| compound | symmetry | method | result |
|---|---|---|---|
| La$_{2}$EuSi$_{2}$ | P4/mbm, #127 | DFT-r2SCAN | ε$_{2}$^inter(3 eV) 11; ε$_{2}$^inter(5 eV) 7.7 |
| BaNiCuSi | P$\bar{6}$m2, #187 | DFT-r2SCAN | ε$_{2}$^inter(3 eV) 5.5; ε$_{2}$^inter(5 eV) 4.8 |
| Ti$_{3}$IrS$_{6}$ | R$\bar{3}$, #148 | DFT-r2SCAN | ε$_{2}$^inter(3 eV) 9.0; ε$_{2}$^inter(5 eV) 8.7 |
| Ba2MgIr2Ga | Ibam | DFT-r2SCAN | ε$_{2}$^inter(3 eV) 14; ε$_{2}$^inter(5 eV) 3.4 |
| LaMg$_{4}$Co | Pmma, #51 | DFT-r2SCAN | ε$_{2}$^inter(0.5 eV) 71; ε$_{2}$^inter(0.75 eV) 49; ε$_{2}$^inter(1 eV) 35; ε$_{2}$^inter(1.25 eV) 29; ε$_{2}$^inter(1.5 eV) 25; ε$_{2}$^inter(2 eV) 20 |
| Lu3Be2Si4 | C2/m | DFT-r2SCAN | ε$_{2}$^inter(3 eV) 13; ε$_{2}$^inter(5 eV) 12 |
| Ba$_{2}$MgAl$_{7}$ | P$\bar{4}$m2, #115 | DFT-r2SCAN | ε$_{2}$^inter(0.5 eV) 41; ε$_{2}$^inter(0.75 eV) 37; ε$_{2}$^inter(1 eV) 27; ε$_{2}$^inter(1.25 eV) 20; ε$_{2}$^inter(1.5 eV) 22; ε$_{2}$^inter(2 eV) 31 |
| L12 trititanium aluminide | - | DFT-r2SCAN | ε$_{2}$^inter(0.5 eV) 81; ε$_{2}$^inter(0.75 eV) 65; ε$_{2}$^inter(1 eV) 48; ε$_{2}$^inter(1.25 eV) 33; ε$_{2}$^inter(1.5 eV) 27; ε$_{2}$^inter(2 eV) 24 |